DFT results

[r2SCAN+rVV10] GaAs (110) surface, bare before adsorption, with 17.7 × 10¹⁴ O atoms/cm² adsorbed, surface unit cell of 1.35 nm² (remark: a rebuilt layer, which a real surface needn't reach; this method missed its lab check on level shifts): modification-induced vacuum level shift, measured against the potential deep inside the slab = 0.24 eV
[rev-vdW-DF2//r2SCAN+rVV10] initially bare Si(100), with buckled dimers (p(2×2)), after adsorbing 6.8 I per nm², 1.18 nm² cell (remark: r2SCAN+rVV10 missed its lab check on level shifts): modification-induced vacuum level shift, measured against the potential deep inside the slab = 0.11 eV
[rev-vdW-DF2//r2SCAN+rVV10] AlN(0001), with OH on three in four of the top Al atoms and H2O on the rest, after adsorbing 8.0 HCl per nm², 1.00 nm² cell (remark: a rebuilt layer, which a real surface needn't reach; the polar slab has an unscreened field; the starting surface has a lower form): modification-induced vacuum level shift, measured against the potential deep inside the slab = 1.45 eV
[HSE06//r2SCAN+rVV10] (001) surface of anatase TiO₂, initially clean, following adsorption of 5.5 HCl nm⁻², surface unit cell of 1.28 nm² (remark: a rebuilt layer, which a real surface needn't reach; the starting surface has a lower form): modification-induced vacuum level shift, measured against the potential deep inside the slab = 0.89 eV